- ordered ZnS0.25Se0.25Te0.5 (space group I-4), antimony-for-selenium substitution, 1-in-4 replacement: HSE calculated largest gap near EF 1.265 eV, calculated gap between the highest occupied and lowest unoccupied levels 0.000 eV, max. atomic spin moment ms 0.395 μB
- WMoS2Te2 (space group R3m), Bi substituting for S (next to 3 Mo), 1 in 8: GGA-PBEsol (remark: doubtful: the moment doesn't fit the electron count, so bands are partly filled on this k-mesh) calculated gap between the highest occupied and lowest unoccupied levels 0.000 eV
- ordered Hf0.25Ti0.75MoC2 (space group P-1), nitrogen-for-carbon substitution (site 2 of 3), 1-in-24 replacement: r²SCAN length of lattice vector a 5.347 Å, length of lattice vector b 5.391 Å, cell length c 6.163 Å, avg. dopant–NN distance (6 neighbors) 2.259 Å, per-atom volume change ΔV/V0 0.053 %
- WTiSi2C4 (space group P3m1): LDA+SOC average DOS within approximately ±0.4 eV of the Fermi level 0.283 states/eV per atom
- YNbN2 (space group P63/mmc): r²SCAN enthalpy of formation -1.66 eV per atom
- In2Ga5As2Sb5 (space group Imm2), neutral As-on-Sb antisite (next to 4 Ga), 28-atom cell, from the pure elements: GGA-PBEsol energy of formation -0.19 eV
- CuAlTeS (space group P-4): HSE12 calculated energy gap 2.52 eV
- Ba2SrCl6 (space group Immm): GGA-PBEsol bulk modulus 35 GPa
- Rb2KVOF5 (space group I4mm), sodium-for-rubidium substitution, 1-in-6 replacement: GGA-PBEsol (remark: doubtful: the result may have an error that comes from the set-up or the analysis) avg. dopant–NN distance (12 neighbors) 3.023 Å
- Fe5Si3 (space group Im-3m), manganese-for-iron substitution (next to 8 Fe), 10% Mn substitution: rev-vdW-DF2 average DOS within approximately ±0.4 eV of the Fermi level 0.589 states/eV per atom, spin polarization near the Fermi level 29.34 %, total magnetic moment per cell 6.873 μB, max. atomic spin moment ms 2.507 μB
- ferroelectric LiNbO3 (space group R3c): sX-LDA calculated largest gap near EF 4.887 eV, calculated gap between the highest occupied and lowest unoccupied levels 4.887 eV; vs experiment: band gap 4.0 eV (approximate value)
- Ta2NbV3Ge4 (space group Amm2): r²SCAN mean atomic volume 15.3 Å3/atom